DFT results

When a surface Ir atom (bonded to 9 Ir, and to Cl and Si of the adsorbate; 0.1 Å above the adsorbate-free surface's top heavy atom) beside intact adsorbed SiCl2 on pristine Ir(111) (adsorption density 0.98 nm⁻²) is calculated with RPBE ΔSCF on r²SCAN+rVV10 geometries (remark: its lab check passed, but had no case like this; at best metastable, as a reacted form is lower), the Ir 4f7/2 BE (vs. EF, one-point calibration to experiment) is 60.51 eV and the Ir 4f7/2 binding energy shift relative to the substrate peak is -0.30 eV.